Calculations on Al4AuPd (space group R-3m) (under 5 GPa pressure) with MACE-MPA-0 (machine-learned potential) yield a cell volume per atom of 17.2 Å3/atom.